Calculations on InAlO3 [R32] (+1% biaxial strain in the (0001) plane) with PBE+D3(BJ) yield a m$_{e}$* of 0.26 m_e.
Calculations on orthorhombic NbO$_{5}$Ta [Pmc2$_{1}$] (-3% axial strain in the [100] direction) with r2SCAN meta-GGA yield a calculated direct gap E$_{g}$,dir of 2.324 eV.